Simulation summary

| Formula | Space group | Functional | Remark | Energy of mixing from Sn2Si3Ge5 and Pb2Si3Ge5 in the C2 structure [meV/atom] |
|---|---|---|---|---|
| SnPbSi3Ge5 | P1, triclinic | r2SCAN+rVV10 | doubtful: it includes the strain energy of another functional's geometry | 0.803 |